{"compound": "La4AsPTe2", "space_group": "P2/m", "method": "r²SCAN+rVV10", "elastic stiffness constant C46 [GPa]": 22.8}